Calculations on a (1 1 0) slab of intermetallic V4Cr5 [I4/mmm] (film thickness 12.2 Å) with HSEsol yield an average DOS within approximately ±0.2 eV of the Fermi level of 0.650 states/eV per atom. Calculations on the (10-10) surface of CoAuCuSn3 [P-3m1] (7.0 Å film) with HSE06 hybrid DFT yield an average DOS within approximately ±0.2 eV of the Fermi level of 0.420 states/eV per atom. Calculations on a (11-20) slab of strontium lanthanum copper arsenide (SrLaCu2As2) [P-3m1] (film thickness 8.3 Å) with r2SCAN meta-GGA (remark: doubtful: the average over energy may be far from the value at the Fermi level itself, and can even change the other way) yield an average DOS within approximately ±0.2 eV of the Fermi level of 0.306 states/eV per atom. Calculations on a (1 0 0) slab of technetium phosphide (Tc2P3) [C2/m] (film thickness 20.4 Å) with r2SCAN+SOC yield an average DOS within approximately ±0.2 eV of the Fermi level of 0.351 states/eV per atom. With r2SCAN meta-GGA, we obtain for Sn4BiTe5 [I4/m] an average DOS within approximately ±0.2 eV of the Fermi level of 0.447 states/eV per atom. Calculations on a (11-20) slab of intermetallic Co3PdNi2 [P3m1] (film thickness 7.6 Å) with r2SCAN meta-GGA yield an average DOS within approximately ±0.2 eV of the Fermi level of 0.853 states/eV per atom, an electron spin polarization in an energy window around EF of -63.78 % and a maximum spin magnetic moment on a single atom of 2.149 Bohr magnetons. Calculations on a (110)-cut slab of intermetallic Ba2SrZn (around 8 angstroms thick, outermost barium swapped out for lanthanum) with vdW-DF2 yield an average DOS within approximately ±0.2 eV of the Fermi level of 1.478 states/eV per atom. With HSE06 hybrid DFT, we obtain for a (0 0 1) slab of intermetallic PdNi4Cu4 [I4/mmm] (film thickness 7.1 Å) an average DOS within approximately ±0.2 eV of the Fermi level of 0.242 states/eV per atom and a maximum spin magnetic moment on a single atom of 0.999 Bohr magnetons. Calculations on a (1 0 0) slab of Hf2Nb3C2N3 [C2/m] (film thickness 13.8 Å) with r2SCAN meta-GGA yield an average DOS within approximately ±0.2 eV of the Fermi level of 0.435 states/eV per atom. Calculations on intermetallic InSn3 [P63/mmc] with WC yield an average DOS within approximately ±0.2 eV of the Fermi level of 0.519 states/eV per atom. Calculations on a (11-20) slab of intermetallic Co2Ni7 [P-31m] (film thickness 8.5 Å) with DFT-LDA yield an average DOS within approximately ±0.2 eV of the Fermi level of 1.405 states/eV per atom, an electron spin polarization in an energy window around EF of -73.85 % and a maximum spin magnetic moment on a single atom of 1.719 Bohr magnetons. Calculations on a (001)-cut slab of scandium selenide (Sc3Se) (around 8 angstroms thick, outermost scandium swapped out for indium) with HSE06 hybrid DFT yield an average DOS within approximately ±0.2 eV of the Fermi level of 0.519 states/eV per atom.